Simulation summary

| Crystal | Symmetry | Functional | States at the Fermi level [per eV per atom] |
|---|---|---|---|
| VMn4Al3 intermetallic | #123 | r2SCAN | 0.45 |
| Ca5Sn3 intermetallic | #140 | r2SCAN | 0.74 |
| ScHf2Pt9 | P4/mmm | r2SCAN | 0.32 |
| lanthanum germanide La5Ge4 | #62 | r2SCAN | 0.29 |
| NbV2Pd6 intermetallic | #12 | r2SCAN | 0.40 |
| TiPd12Au3 intermetallic | #123 | r2SCAN | 0.99 |
| Zr2Cu3Zn | P63/mmc | r2SCAN | 0.81 |
| Mg3HfCu8 intermetallic | #156 | r2SCAN | 0.50 |
| FeNiPd | C2/m | r2SCAN | 0.61 |
| Sc4Pt2In5 intermetallic | #10 | r2SCAN | 0.52 |
| strontium magnesium palladium silicide SrMgPdSi2 | #119 | r2SCAN | 0.30 |
| radium cadmium ruthenium oxide Ra2CdRuO6 | #225 | r2SCAN | 0.51 |
| scandium magnesium silicide Sc2MgSi2 | #127 | r2SCAN | 0.31 |
| Ga3Ge2IrScY2 | #38 | r2SCAN | 0.24 |
| HfPd14Cu intermetallic | #123 | r2SCAN | 1.03 |
| CaCu4Zn intermetallic | #216 | r2SCAN | 0.57 |
| Y3Pt4Ga7 intermetallic | #12 | r2SCAN | 0.43 |
| Sc5HfRh6 intermetallic | #65 | r2SCAN | 0.49 |
| Mg2Ni3Sn3 intermetallic | #193 | r2SCAN | 0.40 |
| LiMg3Rh2 intermetallic | #164 | r2SCAN | 0.32 |
| yttrium platinum boride Y2Pt6B | #164 | r2SCAN | 0.16 |
| rubidium strontium cerium sulfide Rb3SrCe2S6 | #12 | r2SCAN+rVV10 | 0.90 |
| lanthanum ruthenium gallium boride La2Ru2Ga2B | #12 | r2SCAN | 0.63 |
| RhAu5 intermetallic | #8 | r2SCAN | 0.44 |